Calculated properties

Calculations on SrCaRu$_2$O$_6$ (Imm2) (under uniaxial strain of +1% in the [100] direction) with WC yield a density of electronic states g(E) within roughly 0.2 eV on either side of the Fermi level of 0.521 states/eV per atom, a spin polarisation near the Fermi level of -27.95 % and a largest local spin magnetic moment μ$_{spin}$ of 1.216 μ_B.

Calculations on Cd$_5$S$_4$Se (R3m) (pressure: 4 GPa) with PBE yield a relative volume change of -6.418 %.

Calculations on InGa$_3$Se$_3$S (P3m1) (biaxially strained by +2% in the (0001) plane) with PET-OMAD-S+D3(BJ) (machine-learned potential) yield an E(ε) − E(0) of 6.235 meV per atom and a mean in-plane normal stress in the tension-positive convention of 2.099 GPa.

With HSE06, we obtain for WMoSe$_2$Te$_2$ (P$\bar{6}$m2) a calculated band gap E$_g$ of 0.9 eV.